MnFe2Si in Fm-3m by GGA-PBE -> density of states within about 0.2 eV of the Fermi level 0.995 states/eV per atom, mean Fermi velocity 1.296 10⁵ m/s, spin polarisation near the Fermi level 98.43 %, largest spin moment on one atom 2.355 μB
ordered Nb₀.₂₅Ta₀.₇₅Si in Pmmm, #47, at 10 GPa by r²SCAN -> longest distance from Ta to its first shell of neighbours 3.092 Å, change in volume -5.145 %